{"formula": "a-SiO2 with a surface OH coverage of 4.1 per nm²", "case": "dicarbonyl(cyclopentadienyl)cobalt adsorbed on a full inhibitor layer of acetic acid (bound by AcOH + OH* → C2H3O2* + H2O; 3.4 per nm²), cell footprint 1.45 nm²", "xc": "transition-state theory on HSE06-D3(BJ)//r2SCAN+rVV10", "remark": "not checked against measurements; one patch of a glass that a learned potential made; the slab has a lower form; with estimated vibrations", "Arrhenius activation energy of molecular desorption at 250 °C [eV]": 0.55, "log10 of the molecular desorption rate constant in s⁻¹ at 150 °C": 10.6, "log10 of the molecular desorption rate constant in s⁻¹ at 250 °C": 11.9, "log10 of the molecular desorption rate constant in s⁻¹ at 350 °C": 12.7}
{"formula": "a-HfO2 with a surface OH coverage of 6.7 per nm²", "case": "reaction Hf(NEtMe)4 → HfC12H32N4(H)* (in which the surface's O-H bond parts, with what it took from the surface in brackets; Hf(NEtMe)4 = tetrakis(ethylmethylamido)hafnium) at a full inhibitor layer of butylphosphonic acid (bound by BuPO3H2 + OH* → PC4H10O3* + H2O; 3.3 per nm²), surface cell area 1.19 nm², p = 10 Pa", "xc": "transition-state theory on r2SCAN+rVV10", "remark": "not checked against measurements; an unconfirmed saddle; one patch of a glass that a learned potential made; the product can fall back, so it assumes a further step that takes 1 s; with estimated vibrations", "log10 of the net rate per site in s⁻¹ at 150 °C, ignoring competing reactions": -19.4, "log10 of the net rate per site in s⁻¹ at 250 °C, ignoring competing reactions": -19.2, "log10 of the net rate per site in s⁻¹ at 350 °C, ignoring competing reactions": -19.0}
{"formula": "clean (110) surface of tungsten", "case": "H2O adsorbed on a full inhibitor layer of aniline (bound by aniline → C6H6N* + ½ H2; 2.7 per nm²), surface cell area 1.48 nm², p = 10 Pa", "xc": "transition-state theory on rev-vdW-DF2//r2SCAN+rVV10", "remark": "r2SCAN+rVV10 missed its lab check on layers' densities and losses", "log10 θ_mol,eq (fractional, non-reactive) at 250 °C": -8.1}
{"formula": "a-Si2N2O (NH2: 1.7 nm⁻², OH: 3.4 nm⁻², NH: 3.4 nm⁻²)", "case": "bis(ethylcyclopentadienyl)ruthenium adsorbed on a full inhibitor layer of (dimethylamino)trimethylsilane (bound by SiMe3(NMe2) + H* → SiC3H9* + C2H7N; 2.5 per nm²), cell footprint 1.18 nm²", "xc": "HSE06-D3(BJ)//r2SCAN+rVV10", "remark": "not checked against measurements; one patch of a glass that a learned potential made; the slab has a lower form", "adsorption energy of the intact molecule, negative when bound [eV]": -0.71}